[MACE-MPA-0 (machine-learned potential)] BeHgCuS3 (Imm2): average volume per atom = 19.2 Å^3/atom